[PET-OMAD-S (machine-learned potential)] Ga3AlPAs3 (Cm): formation energy = -0.4 eV per atom
[TPSS] ordered Si0.5Ge0.5 (P6_3/mmc): density of states within about 0.2 eV of the Fermi level = 0.367 states/eV per atom, mean Fermi velocity = 11.37 10⁵ m/s
[DFT-PBEsol] ZrVN2 (R-3m): volume = 10 Å³ per atom
[DFT (r2SCAN)] ordered CoGe0.25Si0.75 (R3): formation energy = -0.4 eV per atom
[SevenNet-l3i5 (machine-learned potential)] YSc2GaN4 (I4/mmm): volume = 12 Å³ per atom
[PBE0@PBE] AlCl3, two-dimensional structure, biaxially strained in plane by -1%: electron affinity = 1.4 eV
[PET-OMAD-S (machine-learned potential)] NbSi3C2Ge2 (Cm): bulk modulus = 135 GPa
[DFT-PBEsol] ordered Hf0.5Zr0.5N (P4/mmm), -1% equibiaxial strain in (001): strain normal to the (001) plane = 0.416 %
[PET-OMat-S (machine-learned potential)] Fe3Co10Pt (P3m1), -1% equibiaxial strain in (0001): volume = 11 Å³ per atom
[MACE-MPA-0 (machine-learned potential)] TaCo2Al (P4/mmm): formation energy = -0.4 eV per atom
[MACE-MPA-0 (machine-learned potential)] Pb4Sn3Se7 (R-3m): elastic constant C44 = 32.46 GPa, Poisson's ratio (Hill average) = 0.299, longitudinal speed of sound in a polycrystal = 3.205 km/s, transverse speed of sound in a polycrystal = 1.716 km/s, elastic Debye temperature = 185.5 K
[DFT-PBE] Zn3SSeTe (P3m1), +3% biaxial strain in (11-20), no Poisson relaxation (remark: doubtful: the gap is so narrow that the bands may be crossed or inverted): calculated smallest direct gap = 0.034 eV
[MS2] zinc-blende GaN: energy relative to the wurtzite structure = 6.74 meV/atom
[DFT-PBE] TiN (P6_3/mmc), at the lattice parameters of ZrN: density of states within about 0.2 eV of the Fermi level = 0.509 states/eV per atom
[rev-vdW-DF2] GeSb2Se4, two-dimensional structure (remark: doubtful): ionization energy = 5.8 eV
[DFT-PBEsol] monoclinic HfO2 (P21/c): hole mass (harmonic mean over directions) = 2.397 m_e